Computed values

crystal & space group & functional & average Al-site bond length (3 nearest neighbors) [angstrom] \\
\hline
monoclinic Al2 P1 Sb1 & C2/m & GGA-PBEsol & 2.527 \\
monoclinic Al1 Br1 Cl1 I1 & P2₁/m & HSE06+D3 & 2.249 \\